Simulation summary

single Mo adatom on Cu(111) with 0.25 ML Zr substituted into the top layer by RPBE (remark: the same calculation in r2SCAN+rVV10 missed its lab check on metal adatoms; the added element's arrangement is assumed) => adatom adsorption energy, E_ads = E(slab+atom) − E(slab) − E(atom) -2.720 eV
single Mo adatom on 1 ML pseudomorphic Ag/Ru(0001) by r2SCAN+rVV10 (remark: this method missed its lab check on metal adatoms; the added element's arrangement is assumed) => adatom adsorption energy, E_ads = E(slab+atom) − E(slab) − E(atom) -2.063 eV